Computed values

rev-vdW-DF2 run on CH2N on the (0001) surface of ruthenium finished: nearest-neighbour C_ads–Ru_surf distance = 2.21 angstrom, nearest-neighbour N_ads–Ru_surf distance = 2.01 angstrom, C-H bond length of the adsorbed species = 1.09 angstrom, C-N bond length of the adsorbed species = 1.37 angstrom